Calculated properties

Compound  System  Functional  Remark  Dopant segregation energy (mid-film reference, negative when segregation is favored) [eV per La]
substrate-free Hf0.5Zr0.5O2 film 6 cation layers thick, cut parallel to the (111) plane of the monoclinic P21/c crystal  alternating Hf and Zr layers, bare, 2 La and 1 V_O per 49 Å² cell with La substituted for Hf, dopants in the second cation layer  PBEsol on r2SCAN+rVV10 geometries  the same calculation in r2SCAN+rVV10 missed its lab check  -0.715
substrate-free HfO2 film with a thickness of 6 cation layers, cut parallel to the (111) plane of the polar Pca21 crystal  polar c axis, 1 OH⁻ and 1 H⁺ on the positive and negative faces respectively, doping 2 La_Hf and 1 O vacancy per 45 Å², dopants at the negative-face surface cation layer  one-shot HSE06 on r2SCAN+rVV10 orbitals and geometries  the same calculation in r2SCAN+rVV10 missed its lab check; includes a lasting rearrangement of the host  -1.048